Crystal	Symmetry	System	Method	Remark	Result
In2KCsF6	R3	under biaxial strain of +2.4% in the (10-10) plane, other dimensions fixed	DFT (PBEsol)	doubtful	m_h* (harmonic average over directions) 1.601 m0
C7H5Br2NO2	P-1	uniaxial [001] strain of -3%, laterally clamped	rVV10	-	m_h* (harmonic average over directions) 2.685 m0; E(ε) − E(0) 0.791 meV per atom; applied uniaxial stress (σ > 0 for tension) -0.752 GPa
Zn2MgCl6	C2/m	biaxial ε_∥ = -2.25%, (001) plane	r2SCAN+rVV10	-	m_h* (harmonic average over directions) 1.071 m0; E(ε) − E(0) 3.987 meV per atom; average in-plane stress (σ_xx + σ_yy)/2 (tensile > 0) -1.327 GPa
CaB2S4	I4/m	-	r2SCAN meta-GGA	-	m_h* (harmonic average over directions) 1.073 m0
vacancy-ordered double perovskite PtCs2Cl6	-	-0.8% strain applied along the [110] axis	HSE06 hybrid DFT	doubtful	m_h* (harmonic average over directions) 3.735 m0
GaCd2LiS4	I-4	-	DFT (PBEsol)	-	m_h* (harmonic average over directions) 0.471 m0
SiI3At	Pmn2_1	pressure: 4 GPa	revTPSS	-	m_h* (harmonic average over directions) 0.670 m0
CdZn2HgS4	I-4	on the lattice of CdZn2HgSe4	r2SCAN meta-GGA	-	m_h* (harmonic average over directions) 0.365 m0
Ta2Pb2BaO8	R3m	-	DFT-LDA	-	m_h* (harmonic average over directions) 0.992 m0
Pt2Sn2S6TeSe	P1	-	r2SCAN+D3(BJ)	-	m_h* (harmonic average over directions) 0.502 m0
SnHf2S5Se	P3m1	under biaxial strain of +3% in the (0001) plane, other dimensions fixed	rev-vdW-DF2	-	m_h* (harmonic average over directions) 0.329 m0; E(ε) − E(0) 18.79 meV per atom; average in-plane stress (σ_xx + σ_yy)/2 (tensile > 0) 4.263 GPa
Cd2MgCaBa2Sb2As2	Cm	-	DFT (PBEsol)	doubtful: the gap is so narrow that the bands may be inverted	m_h* (harmonic average over directions) 0.173 m0
CTe2	Pbcn	-	rVV10	-	m_h* (harmonic average over directions) 0.300 m0
urea phase IV (CH4N2O)	-	pressure: 0.5 GPa	r2SCAN+D3(BJ)	-	m_h* (harmonic average over directions) 3.809 m0
BiRbCl6	R-3m	-	r2SCAN meta-GGA	doubtful	m_h* (harmonic average over directions) 1.795 m0
Rb2CaF2I2	I4/mmm	-	r2SCAN meta-GGA	-	m_h* (harmonic average over directions) 1.062 m0; G_H 13.72 GPa; Young's modulus (Voigt–Reuss–Hill average) 33.73 GPa; elastic tensor component C11 49.30 GPa; elastic tensor component C12 27.40 GPa
CaSc2O4	Pnma	+1.5% uniaxial strain along [010]	r2SCAN meta-GGA	-	m_h* (harmonic average over directions) 1.738 m0; E(ε) − E(0) 2.348 meV per atom; applied uniaxial stress (σ > 0 for tension) 4.457 GPa
FeLiBr2I2	C2	-	HSE06 hybrid DFT	doubtful	m_h* (harmonic average over directions) 2.476 m0
CsRb4H5	R-3m	-	r2SCAN meta-GGA	doubtful	m_h* (harmonic average over directions) 0.915 m0
ZnHgMg2S4	P3m1	-	r2SCAN meta-GGA	-	m_h* (harmonic average over directions) 0.509 m0
C20H10I8O4	P-1	-	TASK	-	m_h* (harmonic average over directions) 1.759 m0
half-Heusler NbIrGe	F-43m	-	DFT-LDA	doubtful	m_h* (harmonic average over directions) 0.655 m0
Ag4SiGeS6	P1	-	AM05	doubtful	m_h* (harmonic average over directions) 0.529 m0
GeCl2F3I	Cmce	-	DFT-LDA	-	m_h* (harmonic average over directions) 1.395 m0